The (1 0 0) surface of Ga2Sc2Zr in No. 127 (11.4 Å film) was studied in DFT-PBEsol, where its E_vac − E_F equals 3.62 eV. The neutral Bi self-interstitial in Bi5SbSe2Te7 in No. 1 (30-atom cell, from the pure elements) was studied in HSE06+D3(BJ) (remark: doubtful: it includes the strain energy of another functional's geometry), where its formation energy equals 1.61 eV. The (1 0 0) surface of Ni4Pd3Pt in No. 139 (7.5 Å film) was studied in DFT-PBEsol, where its surface energy σ equals 2.17 J m-2. Cd2Cl12Ir2KRb in No. 5 was studied in DFT-r2SCAN, where its volume per atom equals 28.9 Å³/atom.